Computed values

[HSE06 ΔSCF on r2SCAN+rVV10 geometries] amorphous Al2O3 with a surface fluorine density of 7.2 nm⁻², Al atom (bonded to 2 C and Cl, and to F of the surface) of intact adsorbed AlMe2Cl, coverage 0.90 per nm² (remark: not checked against measurements; one small patch, and a learned potential made the glass; the surface is metastable, as it has a lower form; a bond of the surface opens): core-level Al 2p3/2 binding-energy shift (relative to Al bonded to 2 C and Cl in gaseous AlMe2Cl) = -0.37 eV